First-principles data

| Compound | Symmetry | Theory | Share of the density of states projected onto magnetic ions at the poorer gap edge in dynamical mean-field theory (0 if there is no gap or a wide band sets it) [%] |
|---|---|---|---|
| ZrTa₂C₃ | Immm | r²SCAN+DMFT at 600 K with a fixed double counting | 0.00 |